GaS in R3̄m, #166 by r²SCAN+D3(BJ) -> relative total energy (R3m phase taken as zero) 5.25 meV atom⁻¹